Compound, Space group, Case, Theory, Result
GaGe2Si4As, "C2/m, no. 12", temperature: 300, "Boltzmann equation in PET-MAD, on a structure that the potential relaxed and DFT didn't", "MLIP-predicted mean relative line width of the phonon modes at 300 K from the Peierls-Boltzmann equation 0.42 %; off-diagonal share of the lattice thermal conductivity at 300 K in an MLIP-based BTE calculation 0.64 %; four-phonon scattering fraction for heat-carrying phonons at 300 K (BTE, MLIP) 7.3 %; MFP below which phonons contribute 50% of κ_lat at 300 K (ML potential, BTE) 413.1 nm"
LiSrAs, "F-43m, no. 216", "temperature: 300, grain: 50", "Boltzmann equation in PET-MAD, on a structure that the potential relaxed and DFT didn't", MLIP-predicted mean relative line width of the phonon modes at 300 K from the Peierls-Boltzmann equation 54.41 %
potassium metavanadate, "Pbcm, no. 57", temperature: 300, "Boltzmann equation in PET-MAD, on a structure that the potential relaxed and DFT didn't", MLIP-predicted mean relative line width of the phonon modes at 300 K from the Peierls-Boltzmann equation 8.75 %
NiCo2(AsO4)2, "Cmce, no. 64", temperature: 300, "Boltzmann equation in PET-OMat, on a structure that the potential relaxed and DFT didn't", "MLIP-predicted mean relative line width of the phonon modes at 300 K from the Peierls-Boltzmann equation 1.95 %; off-diagonal share of the lattice thermal conductivity at 300 K in an MLIP-based BTE calculation 6.08 %; four-phonon scattering fraction for heat-carrying phonons at 300 K (BTE, MLIP) 4.0 %; MFP below which phonons contribute 50% of κ_lat at 300 K (ML potential, BTE) 37.8 nm"